* clean (110) surface of tungsten, full inhibitor layer of N,N-dimethylaniline (bound by PhNMe2 → C8H10N* + ½ H2), 1.48 nm² supercell, coverage of 2.0 molecules/nm²: r2SCAN+rVV10 mean C-W bond length to the surface 2.40 Å, mean N-W bond length to the surface 2.20 Å, mean Q_Bader of a molecule's largest adsorbed fragment -1.87 e, difference in cell dipole moment, inhibited minus uninhibited surface (positive if its positive end points outward) 1.83 e Å